rhombohedral SrNi12B6 [R-3m, No. 166], Au substitutional on Ni (3-fold site), doped with 4.17% gold by optB88-vdW -> average DOS within approximately ±0.4 eV of the Fermi level 0.491 states/eV per atom
trigonal SrMg2P2 [P-3m1, No. 164], (11-20) facet, film thickness 6.4 Å by HSE12s -> valence band maximum below the vacuum level 4.49 eV
orthorhombic Pd5Cu3 [Cmmm, No. 65], Au substitutional on Cu (next to 2 Cu and 10 Pd), 1 of 12 replaced by DFT-HSE06 -> substitution energy E_sub 0.15 eV
tetragonal Ti3FeIr2 [P4/mmm, No. 123], (101) facet, film thickness 11.2 Å by DFT-HSE06 -> computed energy gap 0.00 eV
Sr2Pd4Ga3Al [P-4m2] by rVV10 -> average DOS within approximately ±0.4 eV of the Fermi level 0.532 states/eV per atom
NiAs-type PtSn [P63/mmc], Co substituting for Sn, 1 in 16 by MS0 (remark: doubtful: it includes the strain energy of another functional's geometry) -> substitution energy E_sub 1.71 eV
tetragonal LaCoSb2 [P4/nmm, No. 129], (100) facet, film thickness 10.9 Å by DFT-r2SCAN -> surface energy σ 0.94 J/m2
rhombohedral Mg2Cd3Se3Te2 [R3m, No. 160] by DFT-PBEsol -> reciprocal of the direction-averaged inverse hole effective mass 0.240 m0
hexagonal Mg6La2Ge3 [P-62m, No. 189], (10-10) facet, film thickness 21.3 Å by DFT-PBEsol -> E_vac − EF 3.82 eV
orthorhombic YScPd [Pnma, No. 62], (001) facet, film thickness 12.5 Å by DFT-r2SCAN -> average nearest-neighbor distance 2.688 Å, distance between the top and bottom atomic planes of the slab 11.29 Å, minimum atomic pair distance r_min 2.615 Å
trigonal NbSn4S8Se2 [P-3m1, No. 164], Bi substitutional on Sn (next to 3 S and 3 Se), 1 of 16 replaced by r2SCAN+rVV10 -> substitution energy E_sub 1.40 eV
monoclinic Pd5Ge [C2/m, No. 12], (110) facet, film thickness 8.9 Å by DFT-r2SCAN -> surface energy σ 1.43 J/m2
triclinic Nb5S2 [P-1, No. 2], neutral native S interstitial, 28-site supercell, μ_S at the S-rich limit by DFT-HSE06 (remark: doubtful: it includes the strain energy of another functional's geometry) -> ΔEf -0.56 eV
trigonal MgCuAs [P3m1, No. 156], neutral Cu vacancy (7-fold site), 54-atom supercell, referenced to the pure elements by PET-OMat-S (machine-learned potential) -> ΔEf -0.32 eV
tetragonal Y5Pd4Ga [P4/mmm, No. 123], neutral interstitial B atom, 40 atoms per supercell by DFT-r2SCAN -> greatest distance moved by any host atom 0.505 Å
orthorhombic VPt2Pd6 [Fmmm, No. 69], Ni substitutional on Pt, 1 of 6 replaced by DFT-r2SCAN (remark: doubtful) -> average DOS within approximately ±0.4 eV of the Fermi level 0.991 states/eV per atom, DOS spin polarization near EF -16.51 %, total magnetic moment per cell 1.314 Bohr magnetons, largest local spin magnetic moment μ_spin 1.016 Bohr magnetons
orthorhombic Pb3SnSSe3 [Amm2, No. 38] by HSEsol -> computed max. energy gap near EF 0.340 eV, computed energy of the lowest unoccupied state relative to the highest occupied state 0.340 eV
LaY2Sc2 [P4/mbm], (100) surface, 9.1 Å film by DFT-r2SCAN -> surface energy σ 0.97 J/m2
Ca2Pd2Si [Fdd2], neutral Si vacancy, 30-atom cell, from the pure elements by DFT-r2SCAN -> ΔEf 2.50 eV
rhombohedral La3BiO [R-3m, No. 166], W substitutional on Bi, 1 of 7 replaced by DFT-PBEsol -> substitution energy E_sub 3.86 eV
tetragonal LaIrRhSb2 [P4/nmm, No. 129], (100) facet, film thickness 6.8 Å by vdW-DF-cx (remark: doubtful: it includes the strain energy of another functional's geometry) -> surface energy σ 1.32 J/m2
monoclinic TiSn3S6Se2 [C2, No. 5], Te substitutional on Se, 1 of 4 replaced by DFT-r2SCAN -> lattice constant a 12.71 Å, cell length b 7.414 Å, cell parameter along the c axis 7.470 Å, average nearest-neighbor distance at the 3-coordinate dopant site 2.876 Å, per-atom volume change ΔV/V0 1.795 %
monoclinic Rb4ZnCdPbSn [Cm, No. 8] by DFT-PBEsol (remark: doubtful: the gap is so narrow that the bands may be inverted) -> electron effective mass m* 0.35 m0
ScMoC2, (11-20) film, about 8 Å thick (on the ordered crystal's own axes), with Y for the outermost Sc by HISS -> magnetic moment 0.15 μ_B/atom